Calculated properties

the oxidative addition RhH(CO)3(g) + SiH2Cl2(g) → RhH(SiH2Cl)Cl(CO)3(g) was studied in transition-state theory with Eckart tunneling on PBE0-D3(BJ)//ωB97X-D3(BJ) (remark: the same calculation in ωB97M-V missed its lab check on rates; may be far slower at low pressure), where its log10 of the high-pressure-limit rate constant (cm³ molecule⁻¹ s⁻¹) at 100 °C equals -23.6, its log10 of the high-pressure-limit rate constant (cm³ molecule⁻¹ s⁻¹) at 200 °C equals -21.8, its log10 of the high-pressure-limit rate constant (cm³ molecule⁻¹ s⁻¹) at 300 °C equals -20.7 and its log10 of the high-pressure-limit rate constant (cm³ molecule⁻¹ s⁻¹) at 400 °C equals -19.9.
A Ga atom (bonded to 4 O; 3.23 Å from the defect) at interstitial H (charge +1; as a hydroxyl; nearest metals In at 2.5 Å, In at 2.7 Å, In at 2.7 Å, In at 2.9 Å and In at 3.0 Å) in a-InGaO (In:Ga = 3:1) was studied in HSE06 on r2SCAN geometries (remark: such values missed their lab check; a learned potential made the glass; includes a lasting rearrangement of the glass), where its C_Q(⁷¹Ga) equals 19.7 MHz.